Simulation summary

crystal, space group, method, remark, formation enthalpy [eV/atom], experiment
tetragonal PbTiO3, P4mm, r²SCAN, -, -2.59, "formation enthalpy = -286.5 kcal/mol, or -2.485 eV/atom (distorted CaTiO3 type, 298 K)"
MoO₄Ta, Pm, LDA, doubtful: it includes the strain energy of another functional's geometry, -2.46, -
NbS₂Se₂W, P3m1, PBE+D3(BJ), -, -0.86, -
Ba2ZrTiO6, Fm-3m, AM05, doubtful: it includes the strain energy of another functional's geometry, -3.17, -
MoReSe₄, P6̄m2, LDA, doubtful: it includes the strain energy of another functional's geometry, -0.37, -
Fe₄O₃S₃, R32, PBE, not the ground state, -0.64, -
Mo4Se4TeS3, Cm, PET-OMAD-S+D3(BJ) (machine-learned potential), -, -0.78, -
C₂HfMoV, R3m, PET-OMat-S (machine-learned potential), -, -0.47, -
CoTl₃, P4₂/mnm, SevenNet-l3i5 (machine-learned potential), -, 0.26, -
Pb₂SeTe, R3̄m, PBE, -, -0.49, -
MoTaW, Amm2, MACE-MPA-0 (machine-learned potential), -, -0.12, -
Si₉Sn, Imm2, PBE, doubtful: it includes the strain energy of another functional's geometry, 0.06, -
Hg₄S₃Se, C2/m, LDA, doubtful: it includes the strain energy of another functional's geometry, -0.15, -
HfNbSi₈Ti₂, Amm2, PBEsol, -, -0.62, -
NiAs-type CuSn, P6₃/mmc, PET-OMat-S (machine-learned potential), -, -0.02, -
IrRuSi₂, Pmn2₁, LDA, doubtful: it includes the strain energy of another functional's geometry, -0.66, -
rocksalt AsGa, -, PBEsol, -, -0.06, AsGa (F-43m): formation enthalpy = -71 kJ/mol (298 K)
InPbS, R3̄m, MACE-MPA-0 (machine-learned potential), doubtful: it includes the strain energy of another functional's geometry, -0.22, -
Hf2NbTiSi4, Pm, PBEsol, -, -0.81, -
Ag₂GeNiO₄, Pmm2, PBEsol, -, -0.87, -
BaHfO₆SrZr, F4̄3m, PBEsol, -, -3.44, -
Ag₂F₄Mn, Fmmm, PBEsol, -, -1.42, -
Be₃CoMnZn₃, P4̄m2, PBE, doubtful: it includes the strain energy of another functional's geometry, 0.05, -
Mo₂SSe₃, P6̄m2, PBE, doubtful: it includes the strain energy of another functional's geometry, -0.71, -